First-principles data

crystal  system  functional  remark  result
hydroxylated α-Al2O3(0001), with 15.3 bridging OH per nm²  reaction O-H* + SiI4 → O-SiI3* + HI (first ligand exchange), computational cell spanning 1.37 nm^2  r2SCAN+rVV10  -  final length of the Si-O bond formed in the reaction 1.58 Å
α-cristobalite SiO2(101) with a single-silanol density of 4.9 nm⁻²  reaction O-H* + SiH3(NEt2) → O-SiH3* + HNEt2 (first ligand exchange), computational cell spanning 1.63 nm^2  r2SCAN+rVV10  -  final length of the Si-O bond formed in the reaction 1.64 Å
amorphous Si3N4 with 4.3 NH2 and 4.3 NH per nm²  etch step (*N)3Si(OH) + H2O(g) → (*N)2Si(OH)2 + *NH (H2O breaking the Si-N back bond), at the Si that starts bonded to O at 1.65, N at 1.74, N at 1.75 and N at 1.77 Å, whose 1.77 Å bond breaks, 1.16 nm² cell  r2SCAN+rVV10  its edge-sharing tetrahedra may be unusually reactive; one patch of a glass that a learned potential made; one site of one small amorphous model; the surface is metastable, as it has a lower form  final-state length of the newly formed Si–O bond 1.63 Å; final-state length of the newly formed N–H bond 1.01 Å